Formula; Space group; Case; Method; v_L (polycrystal) [km s⁻¹]; Transverse elastic wave velocity in the polycrystal [km s⁻¹]; Debye temperature (elastic) [K]
VMo3; Fm-3m; -; SevenNet-0 (machine-learned potential); 5.578; 1.560; 213.7
FePt3; R-3m; -; DFT (PBEsol); 4.500; 2.196; 302.6
SrCaRh2O6; C2/m; -; DFT (r2SCAN); 6.745; 3.679; 539.9
NiCo2; Fd-3m; keeping the RhCo2 lattice; MACE-MPA-0 (machine-learned potential); 5.398; 2.847; 411.4
LaHg2Tl; Fm-3m; -; PET-MAD-S 1.6 (machine-learned potential); 2.313; 0.891; 101.5
Cs2KInF6; Fm-3m; keeping the Cs2KNiF6 lattice; PET-OMat-S (machine-learned potential); 4.101; 2.071; 259.2
TaWNiAl; F-43m; -; PET-OMat-S (machine-learned potential); 4.604; 2.155; 291.9
Ag7Pb; Fm-3m; -; SevenNet-0 (machine-learned potential); 3.024; 1.176; 147.7
TiPtPb; F-43m; -; DFT (PBEsol); 4.032; 1.950; 238.7
Zr3P4; I-43d; -; SevenNet-l3i5 (machine-learned potential); 6.221; 2.835; 365.8
Fe7Co; Pmmm; -; DFT (PBEsol); 6.382; 3.460; 518.0
PtCo4Ni3; Pmm2; -; DFT (PBEsol); 5.871; 3.173; 472.7